Computed values

Mg substituting for Co at the coincidence interface of Si-terminated CoSi2(111) with Ta-terminated WC-type TaN(0001), Γ = 1/0.86 atoms/nm², 7:12 interface supercell, twisted by 10.9°, TaN lattice strained -2.2% and -2.2% | DFT-r2SCAN (remark: not checked against measurements; an idealized interface, with no sites tried inside the TaN; the conductor would break within itself first) | free-surface segregation energy from its most stable form, off the lattice sites beside an empty Co site, in bulk CoSi2 (negative if bound) (solute on the TaN fracture surface) -2.72 eV